formula	space group	case	method	remark	result
BaAg2SnSeS3	P1	-	r2SCAN+SOC	The undoped crystal's own electrons and holes change the coefficient by 10 μV/K or more up to 10¹⁸ per cm³ at 900 K, and the second set's often at heavier doping and lower temperature too. Those values hang on the gap, and on giving electrons and holes the same relaxation time. r2SCAN usually makes a gap too narrow. HSE06 gives these bands a gap of 1.21 eV	S (undoped, 600 K) -108 μV K⁻¹; S (undoped, 900 K) -52 μV K⁻¹
Cu2ZnSiTe2Se2	Fmm2	at 600 K	r2SCAN meta-GGA	-	third-order anharmonic force in classically sampled thermal configurations as a percent of the harmonic force 29; percentage contribution of four-phonon processes to the scattering of heat-carrying phonons 22; wave-like tunneling share of κL in percent 6
strontium tin selenide Sr2SnSe3	Immm	conduction-band electrons	r2SCAN+SOC	-	S (900 K, doping 1e+18 cm⁻³) -641 μV K⁻¹; S (900 K, doping 1e+19 cm⁻³) -443 μV K⁻¹; S (900 K, doping 1e+20 cm⁻³) -249 μV K⁻¹; S (900 K, doping 1e+21 cm⁻³) -75 μV K⁻¹
Ca-Bi compound CaBi	P63/mmc	-	PBEsol+SOC	-	Tc using a Morel–Anderson pseudopotential μ* of 0.10 0.00 K; Tc using a Morel–Anderson pseudopotential μ* of 0.16 0.00 K
HgGeTe	P3m1	-	r2SCAN+rVV10	-	Hg root mean square displacement (1D RMSD) at 0 K 0.043 Å; Ge root mean square displacement (1D RMSD) at 0 K 0.051 Å; Te root mean square displacement (1D RMSD) at 0 K 0.042 Å
erbium antimonide Er5Sb3	P63/mcm	-	r2SCAN+rVV10	-	Er root mean square displacement (1D RMSD) at 0 K 0.034 Å; Sb root mean square displacement (1D RMSD) at 0 K 0.036 Å
CdZn3Se4	P-43m	-	r2SCAN meta-GGA	-	slope of Eg(T) at room temperature from lattice expansion alone -0.07 meV/K; thermal-expansion term of the zero-point band-gap renormalisation -14 meV; thermal expansion (TE) correction to the static-lattice bandgap at room temperature -26 meV
rock-salt ZrN	Fm-3m	-	r2SCAN meta-GGA	-	Zr root mean square displacement (1D RMSD) at 0 K 0.033 Å; N root mean square displacement (1D RMSD) at 0 K 0.052 Å